Computed values

ZrLi in P4/nmm, (1 0 0) facet, t_film = 7.5 Å | DFT-PBEsol | electron work function: 3.1 eV
HfZr5N4 in Pm | PET-MAD-S 1.6 (machine-learned potential) | VRH shear modulus G: 94.66 GPa | E_VRH: 233.7 GPa | highest zone-center phonon frequency of the computed cell: 461.3 1/cm | formation energy referenced to the R-3m phases of Hf3N2 and Zr3N2: -2.305 meV per atom | Poisson's ratio (Hill): 0.234 | isotropic aggregate V_P: 5.908 km s⁻¹
Pt2CuAl6 in P-3m1, neutral Al-site vacancy (next to 6 Al and 4 Pt), relative to the pure elements, supercell of 36 atoms | optB88-vdW (remark: doubtful: it includes the strain energy of another functional's geometry) | E_form: 2.3 eV
PbBr2 in P-3m1, sheet, 1 layer | rev-vdW-DF2 | formation energy: -1.1 eV atom⁻¹
Na2LiF3 in P-3m1, (10-10) facet, t_film = 11.0 Å | PBE+D4 (remark: doubtful: it includes the strain energy of another functional's geometry) | surface energy per unit area: 0.7 J/m^2
TiSiN2O in Cc, Cl substituting for O, 25% Cl | DFT-PBEsol | cell parameter a: 9.877 Å | lattice parameter b: 5.845 Å | c: 5.053 Å | mean dopant-site bond length (CN = 2): 2.302 Å | ΔV/V (per-atom volumes): 3.419 %
ilmenite NaNbO3, (10-11) facet, t_film = 13.4 Å | MACE-MPA-0 (machine-learned potential) | surface energy per unit area: 0.6 J/m^2
Ni2GeSi in P21/m, (010) surface, 6.8 Å film | RPBE | DOS near E_F (about ±0.2 eV): 0.439 states/eV per atom